Calculated properties

GGA-PBEsol run on CdSnS2 (P4/mmm) (remark: doubtful) finished: average electron speed at the Fermi level = 6.896 10⁵ m/s
PET-OMat-S (machine-learned potential) run on Hf3RuN4 (R-3m) finished: formation enthalpy = -1.28 eV per atom